Computed values

compound	space group	theory	correction by AFQMC to the cohesive energy [eV per atom]
AlPO4	I-4	AFQMC on cohesion (against r²SCAN)	-0.02
Rb3CsO2	P-4m2	AFQMC on cohesion (against r²SCAN+rVV10)	-0.11
γ-Ge3N4	Fd-3m	AFQMC on cohesion (against r²SCAN)	0.12
BeCaLi2N2	R-3m	AFQMC on cohesion (against r²SCAN)	-0.07
CuNaF4	C2/m	AFQMC on cohesion (against r²SCAN)	-0.25
Cu3TlSe2	P-3m1	AFQMC on cohesion (against r²SCAN)	-0.06
γ-CuBr	F-43m	AFQMC on cohesion (against r²SCAN)	0.05
dolomite CaMgC2O6	R-3	AFQMC on cohesion (against r²SCAN)	-0.09
chalcopyrite CuBSe2	I-42d	AFQMC on cohesion (against r²SCAN+rVV10)	-0.18
CdPbF6	R-3	AFQMC on cohesion (against r²SCAN)	0.03
TlAsTeO6	P312	AFQMC on cohesion (against r²SCAN)	0.01
ZnPbF6	R-3	AFQMC on cohesion (against r²SCAN)	0.02
NaAgF4	C2/m	AFQMC on cohesion (against r²SCAN)	-0.19
MgB2H8	P4_2nm	AFQMC on cohesion (against r²SCAN)	-0.03
InCsH4	I-42m	AFQMC on cohesion (against r²SCAN)	0.04
KH3F4	R-3c	AFQMC on cohesion (against r²SCAN)	0.01
GaCsH4	F-43m	AFQMC on cohesion (against r²SCAN)	0.05
AgCsC2	P4/mmm	AFQMC on cohesion (against r²SCAN)	-0.01
AgCsH2	Fd-3m	AFQMC on cohesion (against r²SCAN)	-0.02
Li3As	P63/mmc	AFQMC on cohesion (against r²SCAN)	0.08
As2O5	C2/c	AFQMC on cohesion (against r²SCAN)	0.04
KAs2	C2/m	AFQMC on cohesion (against r²SCAN+rVV10)	-0.10
CdSb2O6	P-31m	AFQMC on cohesion (against r²SCAN)	-0.02
SbAs3	R3	AFQMC on cohesion (against r²SCAN+rVV10)	-0.16